Computed values

| Compound | System | Theory | Remark | Result |
|---|---|---|---|---|
| Mg substituting for one Ni atom at a depth of 1.4 Å in Al-terminated NiAl(100) | - | r2SCAN+rVV10 on rescaled rev-vdW-DF2 geometries | the same calculation in rev-vdW-DF2 missed its lab check on pure metals; the clean slab may be magnetic | E_sub (Mg from Mg(s), Ni to FM Ni(s)) 2.11 eV |
| substitutional La on the W site in amorphous Ta40W35Si25 | mean of the per-site values | RPBE on r2SCAN geometries | not checked against measurements; a learned potential made the glass; only 2 sites gave a value | substitutional defect formation energy (bulk La and bulk W reservoirs) 2.66 eV |
| single Cu_N substitution 4.3 Å below the (100) surface of TiN | - | BEEF-vdW on rescaled rev-vdW-DF2 geometries | the same calculation in rev-vdW-DF2 missed its lab check on pure metals; run without spin, though it may be magnetic | E_sub(Cu_N), references solid Cu and gaseous NH3 − 3/2 H2 5.27 eV |
| Pd substituting for one Si atom at a depth of 4.6 Å in Si/Ti-terminated C54-TiSi2(131) | cell edges a₀ < b₀ < c₀ | RPBE on rescaled rev-vdW-DF2 geometries | the same calculation in rev-vdW-DF2 missed its lab check on pure metals | Pd-for-Si substitution energy vs. solid palladium and silicon 1.10 eV |